First-principles data

Formula, Symmetry, Case, Method, Remark, Result
W2MoReS8, P3m1, -, GFN1-xTB (tight binding), -, electronic DOS in a window of about ±0.4 eV centered on the Fermi energy 0.276 states/eV per atom
ordered PtGe0.25Si0.75, "P21/m, #11", -, PBEsol, -, electronic DOS in a window of about ±0.4 eV centered on the Fermi energy 0.258 states/eV per atom
Nb3ZrO8, "Pmm2, #25", -, PBE, "doubtful: a missing or small moment may come from starting with too little spin, or none", electronic DOS in a window of about ±0.4 eV centered on the Fermi energy 0.276 states/eV per atom
ZrTi3Si4, Cmc21, "+3% biaxial strain in the (100) plane, other dimensions held", r2SCAN, -, electronic DOS in a window of about ±0.4 eV centered on the Fermi energy 0.402 states/eV per atom; strain energy per atom 28.70 meV atom⁻¹; mean in-plane stress σ∥ (positive = tensile) 9.146 GPa
Pb3AgLa5, "P63/mcm, #193", -, PBE, -, electronic DOS in a window of about ±0.4 eV centered on the Fermi energy 1.019 states/eV per atom
ZrHf4Se9Te, "P3m1, #156", -, PBE+rVV10L, -, electronic DOS in a window of about ±0.4 eV centered on the Fermi energy 0.141 states/eV per atom
ZnMnTe2, Pmmm, "+2.25% biaxial strain in the (010) plane, other dimensions held", LDA, -, electronic DOS in a window of about ±0.4 eV centered on the Fermi energy 0.394 states/eV per atom; largest on-site spin moment 3.786 Bohr magnetons; strain energy per atom 9.665 meV atom⁻¹; mean in-plane stress σ∥ (positive = tensile) 3.095 GPa
Zr2W3Hf3C4, "P3m1, #156", (0001) in-plane biaxial strain of +2.4%, PBEsol, -, electronic DOS in a window of about ±0.4 eV centered on the Fermi energy 0.686 states/eV per atom; strain energy per atom 17.66 meV atom⁻¹; mean in-plane stress σ∥ (positive = tensile) 8.060 GPa
pyrite-type PdSb2, -, -, PW91, -, electronic DOS in a window of about ±0.4 eV centered on the Fermi energy 0.380 states/eV per atom
PbOSe, "P213, #198", -, r2SCAN, doubtful, electronic DOS in a window of about ±0.4 eV centered on the Fermi energy 0.180 states/eV per atom
Ta3AlC2, P63/mmc, -, PBEsol, -, electronic DOS in a window of about ±0.4 eV centered on the Fermi energy 0.200 states/eV per atom
Hf3TaTi2N6, C2/m, -1.5% biaxial strain in the (001) plane, r2SCAN, -, electronic DOS in a window of about ±0.4 eV centered on the Fermi energy 0.396 states/eV per atom; strain energy per atom 9.515 meV atom⁻¹; mean in-plane stress σ∥ (positive = tensile) -9.500 GPa